Simulation summary

According to DFT-r2SCAN, Sb4Sc5Se (space group Immm) has a volume of 24.6 Å³/atom.
According to r²SCAN+rVV10, InSeSn (space group R-3m) (remark: doubtful: it includes the strain energy of another functional's geometry) has an energy of formation of -0.36 eV/atom.
At the DFT-r2SCAN level, Bi2KO6Ru (space group R3) (remark: doubtful) shows a reflectance at 589 nm of 27.37 %, a refractive index at 589 nm of 2.429, an extinction coefficient at 589 nm of 1.273, a refractive index at 193 nm of 1.888 and an extinction coefficient at 193 nm of 1.695.
According to DFT-HSE06, ScIn2Ga2N5 (space group R3m) has a volume of 13.6 Å³/atom.
According to vdW-DF, AgCa8CuPd6 (space group Fmm2) (ε_biax = -1.5% in the (100) plane) has a theoretical band gap of 0.00 eV.
At the HSE06+BSE level, O6S2Ti (space group P-3m1) shows a binding energy of the lowest direct exciton of 0.767 eV and an energy of the lowest bright exciton of 2.686 eV.
According to SevenNet-0 (machine-learned potential), CoPtNi2Al4 (space group P4mm) has a bulk modulus of 169 GPa.
According to SevenNet-0 (machine-learned potential), Ba4Ir2AuZn (space group P-6m2) has a volume of 39.4 Å³/atom.